## O vacancy close to the Ge(001)/Al2O3 interface, 6.0 Å into the amorphous Al2O3 from interface 2, the lower (001) face of Ge against Al2O3, at a site bonded to 3 Al, Fermi level at the VBM of Ge, against O2 molecules
HISS results
remark: one site in one model; includes a wider rearrangement of the stack; not converged with the cell's size; a lower structure may be missing; not checked against measurements
defect formation energy in charge state +2: 4.06 eV

## OOH adsorbed on O-precovered Rh(111) with 11.9 O atoms per nm², 1.01 nm² cell
optB88-vdW//rev-vdW-DF2 results
remark: the same calculation in rev-vdW-DF2 missed its lab check on clean surfaces; the layer rearranges into a higher form than its reference, and a lower one may exist; an adsorbed state may be short-lived
formation energy referenced to gas-phase H2O and H2: 3.80 eV

## CH2 on the (0001) surface of ruthenium precovered with 2.0 CH2CHCHCH2 species per nm², 1.02 nm² cell
RPBE//rev-vdW-DF2 results
remark: the same calculation in rev-vdW-DF2 missed its lab check on clean surfaces
formation energy referenced to gas-phase CH4 and H2: 1.10 eV
change in adsorption energy relative to the clean surface (positive = weaker binding): 0.16 eV

## O vacancy near the interface of HfO2/SiO2 on Si(001) (model 2), 2.0 Å into the amorphous HfO2 from interface 3, the second interface of SiO2 with HfO2, at a site bonded to 3 Hf, Fermi level at the VBM of Si, against O2 molecules
HSE06 results
remark: one site in one model; the defect moves or rebonds away from this site; a lower structure may be missing; not checked against measurements
defect formation energy in charge state +2: 2.84 eV

## CH3C(CH2)NCHCHNC(CH3)CH3* on Al-terminated NiAl(100)
rev-vdW-DF2 results
remark: this method missed its lab check
energy of formation from CH4(g), NH3(g) and H2(g): 4.88 eV

## RuCl2 adsorbed on the Al/Ru-terminated RuAl(110) surface
optB88-vdW//rev-vdW-DF2 results
remark: the same calculation in rev-vdW-DF2 missed its lab check
formation energy E_f with respect to solid ruthenium and gaseous HCl and H2: -1.45 eV

## AlH3I on the θ-CuAl2(101) surface terminated by Al and Cu
r2SCAN+rVV10//rev-vdW-DF2 results
remark: the same calculation in rev-vdW-DF2 missed its lab check
formation energy E_f with respect to solid aluminum and gaseous HI and H2: -1.88 eV

## Ir(C2H4)2Cp adsorbed on Ir(111) precovered with 5.6 NH per nm², 1.61 nm² cell
rev-vdW-DF2 results
remark: this method missed its lab check on clean surfaces; the search may have missed a lower arrangement of the layer
formation energy (against Ir(C2H4)2Cp(g)): -0.91 eV

## N vacancy near the interface of SiO2 on polar Al0.25Ga0.75N surfaces, 3.2 Å into the Al0.25Ga0.75N from interface 2, the N face, (000-1), of Al0.25Ga0.75N against SiO2, at a site bonded to 2 Al + 2 Ga, Fermi level at the VBM of Al0.25Ga0.75N, against N2 molecules
HISS results
remark: one site in one model; not checked against measurements
defect formation energy in charge state -1: 9.13 eV

## interstitial H near the HfO2/GaN(0001) interface, 1.1 Å into the amorphous HfO2 from interface 1, the Ga face, (0001), of GaN against HfO2, bonded to 1 O at charge +1, bonded to 1 Ga + 1 Hf at charge -1, Fermi level at the VBM of GaN, against H2 molecules
HISS results
remark: one site in one model; not checked against measurements
defect formation energy in charge state +1: -3.51 eV

## Si vacancy defect near the (111) Si/SiO2 interface, 3.8 Å into the Si from interface 2, at a site bonded to 4 Si, Fermi level at the VBM of Si, against Si
r2SCAN results
remark: one site in one model; the defect moves or rebonds away from this site; not checked against measurements
defect formation energy in charge state +2: 4.26 eV

## NbN (space group P-6m2), neutral missing nitrogen atom, rich limits set by the pure elements or spontaneous vacancies, ignoring other compounds
PBEsol on r2SCAN geometries results
remark: not checked against measurements
formation energy under N-rich conditions: 4.63 eV

## SiH3 adsorbed on Ru/Si-terminated CsCl-type RuSi(110) precovered with 7.2 Cl per nm², 0.97 nm² cell
RPBE//rev-vdW-DF2 results
remark: the same calculation in rev-vdW-DF2 missed its lab check on clean surfaces
formation energy referenced to gas-phase SiH4 and H2: -0.09 eV
change in adsorption energy relative to the clean surface (positive = weaker binding): 0.73 eV

## Si on C's site near the interface of nitrided SiO2 on the polar faces of 4H-SiC, 3.1 Å into the 4H-SiC from interface 2, the C face, (000-1), of 4H-SiC against nitrided SiO2, at a site bonded to 4 Si, Fermi level at the VBM of 4H-SiC, against Si and graphite
r2SCAN results
remark: one site in one model; not converged with the cell's size; a broken-symmetry spin state; not checked against measurements
defect formation energy in charge state +2: 3.20 eV

## oxygen interstitial defect in a-Ga-Zn-O, Ga/Zn = 2/1, at a site where it rests at charge 0 as a peroxide ion, with O bonded to Ga at 1.90 Å, and O bonded to Zn at 2.05 Å, Zn at 2.08 Å, Ga at 2.19 Å, Fermi level at the conduction band minimum, against ½O2
r2SCAN results
remark: a learned potential made the glass; not checked against measurements, and a related check on crystals missed; one site in one model; includes a lasting rearrangement of the glass
formation energy in charge state -2: -1.45 eV

## NH2NH/Mo(321) with 1.2 preadsorbed C6H5C2H5 per nm², 1.67 nm² cell, PhEt: ethylbenzene
r2SCAN+rVV10//rev-vdW-DF2 results
remark: the same calculation in rev-vdW-DF2 missed its lab check on clean surfaces
formation energy referenced to gas-phase NH3 and H2: -0.24 eV

## SiH3 adsorbed on Co/Si-terminated CoSi(100) precovered with 1.3 iPr-amd per nm², 1.56 nm² cell, iPr-amd: N,N'-diisopropylacetamidinate
optB88-vdW//rev-vdW-DF2 results
remark: the same calculation in rev-vdW-DF2 missed its lab check on clean surfaces
formation energy referenced to gas-phase SiH4 and H2: -1.21 eV

## missing silicon atom near the interface of pseudomorphic Si0.5Ge0.5 on Si(001), 2.0 Å into the Si from interface 1, at a site bonded to 4 Si, Fermi level at the VBM of Si0.5Ge0.5, against Si
HSE06 results
remark: one site in one model; not checked against measurements
defect formation energy in charge state -2: 4.63 eV

## adsorbed H atom on the Si-terminated (011) surface of PtSi (cell axes b < a < c) carrying 6.3 preadsorbed Cl per nm², 1.58 nm² cell
RPBE//rev-vdW-DF2 results
remark: the same calculation in rev-vdW-DF2 missed its lab check on clean surfaces; the surface itself rearranges
formation energy with H2(g) as the reference state: 0.11 eV
change in adsorption energy relative to the clean surface (positive = weaker binding): 0.71 eV

## SiH3SiH2SiH2 on Si-terminated tetragonal WSi2(112) with 14.5 preadsorbed F atoms per nm², 1.24 nm² cell
rev-vdW-DF2 results
remark: this method missed its lab check on clean surfaces; the surface itself rearranges; the layer rearranges into a higher form than its reference, and a lower one may exist; the layer has a lower arrangement that the search missed; may include a further rebuilding of the surface
formation energy referenced to gas-phase SiH4 and H2: -0.19 eV
change in adsorption energy relative to the clean surface (positive = weaker binding): 0.88 eV

## O vacancy near the interface of Hf0.5Zr0.5O2/SiO2 on Si(001), 2.2 Å into the amorphous SiO2 from interface 4, the lower (001) face of Si against SiO2, at a site bonded to 2 Si, Fermi level at the VBM of Si, against O2 molecules
HISS results
remark: one site in one model; a nearby site is lower; a lower state of another sort isn't counted; not checked against measurements
defect formation energy in charge state +2: 6.22 eV

## As replacing Ga near the interface between a HfO2 overlayer and GaAs(110), 1.1 Å into the GaAs from interface 2, the lower (110) face of GaAs against HfO2, at a site bonded to 3 As + 1 O, Fermi level at the VBM of GaAs, against grey As and α-Ga
r2SCAN results
remark: one site in one model; includes a wider rearrangement of the stack; not converged with the cell's size; not checked against measurements
defect formation energy in charge state -1: 2.94 eV

## amorphous InGaZnO4 (quenching rate = 270 K/ps) with one O atom replaced by Cl, mean over sites, Fermi level at the conduction band minimum, against ½Cl2 and ½O2
r2SCAN results
remark: a learned potential made the glass; not checked against measurements
formation energy in charge state +1: 1.49 eV

## interstitial H near the orthorhombic HfO2(100)/amorphous SiO2 interface, 0.9 Å into the amorphous SiO2 from interface 1, bonded to 1 O at charge +1, bonded to 1 Si at charge -1, Fermi level at the VBM of orthorhombic HfO2, against H2 molecules
r2SCAN results
remark: one site in one model; the H stays a proton, with its electrons on the stack's own atoms; not checked against measurements
defect formation energy in charge state 0: 2.08 eV

## COOH adsorbed on Al-terminated Ni2Al3(10-11)
RPBE//rev-vdW-DF2 results
remark: the same calculation in rev-vdW-DF2 missed its lab check
energy of formation from H2O(g), CH4(g) and H2(g): 1.15 eV

## atomic Ta adsorbed on Al-terminated Al3Ta(110) precovered with 6.5 Al per nm², 1.4 nm² cell
RPBE//rev-vdW-DF2 results
remark: the same calculation in rev-vdW-DF2 missed its lab check on clean surfaces; an adsorbed state may be short-lived
E_f vs. bulk Ta: 1.50 eV
change in adsorption energy relative to the clean surface (positive = weaker binding): -0.53 eV

## adsorbed cyclo[CCCHCHCH] on Al-terminated ZrAl3(110) in the D0₂₃ structure
rev-vdW-DF2 results
remark: this method missed its lab check
formation energy referenced to gas-phase CH4 and H2: 5.69 eV

## fluorine interstitial defect in a-In-Ga-O, In/Ga = 3/1, at a site where it rests at charge -1 as a fluoride ion, with F bonded to In at 2.06 Å, In at 2.17 Å, Fermi level at the conduction band minimum, against ½F2
HISS results
remark: a learned potential made the glass; not checked against measurements; one site in one model; includes a lasting rearrangement of the glass
formation energy in charge state -1: -3.71 eV

## near-interface Ti_Si in the SiO2/Si3N4 system, 1.1 Å into the amorphous SiO2 from interface 2, at a site bonded to 1 N + 3 O, Fermi level at the VBM of amorphous Si3N4, against hcp Ti and Si
HISS results
remark: one site in one model; a hybrid's energy for a metal is a doubtful reference; not checked against measurements
defect formation energy in charge state 0: -0.62 eV
defect formation energy in charge state -1: 2.30 eV

## interstitial H near the interface of orthorhombic HfO2(100) on amorphous Al2O3, 3.6 Å into the amorphous Al2O3 from interface 1, bonded to 1 O at charge +1, bonded to 2 Al at charge -1, Fermi level at the VBM of orthorhombic HfO2, against H2 molecules
r2SCAN results
remark: one site in one model; not checked against measurements
defect formation energy in charge state 0: 2.42 eV
defect formation energy in charge state -1: 4.07 eV

## H_i close to the Ge(110)–GeO2 boundary, 4.8 Å into the amorphous GeO2 from interface 2, bonded to 1 O at charge +1, bonded to 1 O at charge -1, Fermi level at the VBM of Ge, against H2 molecules
HISS results
remark: one site in one model; the H stays a proton, with its electrons on the stack's own atoms; not checked against measurements
defect formation energy in charge state 0: 1.35 eV

## interstitial carbon near the 4H-SiC(0001)/Al2O3 interface, 4.0 Å into the amorphous Al2O3 from interface 2, the C face, (000-1), of 4H-SiC against Al2O3, bonded to 1 Al + 2 O at charge +2, bonded to 5 Al at charge -4, Fermi level at the VBM of 4H-SiC, against graphite
HSE06 results
remark: one site in one model; not converged with the cell's size; not checked against measurements
defect formation energy in charge state +2: 1.40 eV
defect formation energy in charge state +1: 2.48 eV